Calculated properties

| Formula | Symmetry | Case | Method | Closest tantalum–phosphorus distance, charge state +1 [angstrom] | off-center displacement of Ta (charge state +1) [angstrom] | Closest tantalum–phosphorus distance, charge state 0 [angstrom] | off-center displacement of Ta (charge state 0) [angstrom] |
|---|---|---|---|---|---|---|---|
| ordered In0.25Al0.75P | P-43m, cubic | substitutional Ta impurity at the Al site, chemically ordered alloy | DFT-r2SCAN | 2.44 | 0.01 | 2.46 | 0.00 |